Computed values

- ordered CdS0.75Te0.25 in Amm2: r²SCAN (remark: without LO-TO splitting) ω_max(Γ) 277 1/cm
- CaScLi2Ga2 in P-3m1, +4.5% biaxial strain in the (0001) plane, other dimensions held: GGA-PBEsol N(E) within ~0.2 eV of E_F 0.670 states/eV per atom, strain-induced change in total energy 28.19 meV atom⁻¹, ⟨σ_∥⟩ (tension positive) 4.471 GPa
- Ga4PNSb2 in Amm2: r²SCAN mass per unit volume 5.443 g/cm3, mean nearest-neighbour distance 2.259 Å, cell length a 3.954 Å, unit-cell edge length b 7.697 Å, unit-cell parameter c 11.38 Å, average distance from the Ga site to its first coordination shell 2.283 Å
- NiGe in P63/mmc: HSE lowest q = 0 optical phonon frequency ν_opt (minus sign if imaginary) 172.9 1/cm